Computed values

[PBE] ordered AgI0.5Br0.5 in P4/nmm, (1 0 0) slab, thickness t = 6.4 Å: ionization energy = 5.33 eV
[vdW-DF-C09] ordered Hf0.5Zr0.5N in P-6m2, (11-20) slab, thickness t = 4.7 Å: work function = 3.23 eV
[LDA] Fe2PCl in P4mm, ultrathin sheet, 2-layer-thick film (remark: doubtful): work function = 5.60 eV
[PET-OMat-S (machine-learned potential)] CrAl3Zn2S8 in R-3m: volume = 18.2 Å³ per atom
[PBE] HfSn2 in P6222, (0001) surface, 12.6 Å film: work function = 4.11 eV
[rigid-ion Morse (force field)] Zn2MgO3 in P3m1, (11-20) slab, thickness t = 4.8 Å: surface energy = 1.29 J/m²
[PBEsol] ordered Sc0.8Al0.2N in R-3m, nitrogen-site carbon (site 3 of 3), 1/20 substitution (remark: doubtful): substitution energy = 4.19 eV
[PBEsol] Al4CuIr in I422: calculated band gap = 0.00 eV